First-principles data

[DFT (r2SCAN)] BeCdO2 [I-42d], at 3 GPa: relative volume variation = -1.984 %
[DFT-PBEsol] rhombohedral F6In2RbY [R3, #146], at p = 6 GPa: relative volume variation = -19.83 %